{"compound": "N3 Ta4", "space_group": "I4/mmm", "system": "V_N–C complex, lowest in energy of the symmetry-distinct N sites, C–Ta coordination number 6", "method": "r²SCAN+rVV10 on rescaled r²SCAN geometries", "remark": "not checked against measurements", "binding energy of interstitial C to the vacancy (positive if they attract, without zero-point energy) [eV]": 0.63, "binding energy of interstitial C to the vacancy (positive if they attract, with zero-point energy from r2SCAN) [eV]": 0.61}
{"compound": "titanium disilicide", "space_group": "Cmcm", "system": "V_Ti–C complex, C with 3 Si and 2 Ti neighbors", "method": "RPBE on rescaled r²SCAN geometries", "remark": "not checked against measurements", "binding energy of interstitial C to the vacancy (positive if they attract, without zero-point energy) [eV]": 0.53, "binding energy of interstitial C to the vacancy (positive if they attract, with zero-point energy from r2SCAN) [eV]": 0.52}
{"compound": "tantalum nitride", "space_group": "P-62m", "system": "V_Ta–C complex, ground-state Ta site, CN of C = 1 N, host N off-lattice", "method": "RPBE on rescaled r²SCAN geometries", "remark": "not checked against measurements; the lowest interstitial has a host atom off its site, which may take a high barrier to reach; in the undisturbed crystal it would dissolve less, bind to vacancies much more strongly and perhaps move faster; includes the vacancy's move to another kind of site; a site further from the vacancy may bind it more", "binding energy of interstitial C to the vacancy (positive if they attract, without zero-point energy) [eV]": -0.85, "binding energy of interstitial C to the vacancy (positive if they attract, with zero-point energy from r2SCAN) [eV]": -0.84}
{"compound": "trimolybdenum silicide", "space_group": "Pm-3n", "system": "V_Mo–C complex, C with 1 Si and 5 Mo neighbors", "method": "DFT (r2SCAN)", "remark": "not checked against measurements", "binding energy of interstitial C to the vacancy (positive if they attract, without zero-point energy) [eV]": 2.25, "binding energy of interstitial C to the vacancy (positive if they attract, with zero-point energy) [eV]": 2.29}
{"compound": "Co", "space_group": "P63/mmc", "system": "C trapped at a vacancy, ferromagnetic, C next to 5 Co", "method": "RPBE", "remark": "not checked against measurements", "binding energy of interstitial C to the vacancy (positive if they attract, without zero-point energy) [eV]": 0.24, "binding energy of interstitial C to the vacancy (positive if they attract, with zero-point energy) [eV]": 0.26}
{"compound": "tungsten mononitride", "space_group": "Pm-3m", "system": "V_W–C complex, C adjacent to 5 W", "method": "r²SCAN+rVV10 on rescaled r²SCAN geometries", "remark": "not checked against measurements", "binding energy of interstitial C to the vacancy (positive if they attract, without zero-point energy) [eV]": 1.06, "binding energy of interstitial C to the vacancy (positive if they attract, with zero-point energy from r2SCAN) [eV]": 1.06}
{"compound": "titanium nitride", "space_group": "Fm-3m", "system": "V_Ti–C complex, 1-fold N-coordinated C, matrix N moved away from the lattice positions", "method": "r²SCAN+rVV10 on rescaled r²SCAN geometries", "remark": "not checked against measurements", "binding energy of interstitial C to the vacancy (positive if they attract, without zero-point energy) [eV]": 1.27, "binding energy of interstitial C to the vacancy (positive if they attract, with zero-point energy from r2SCAN) [eV]": 1.24}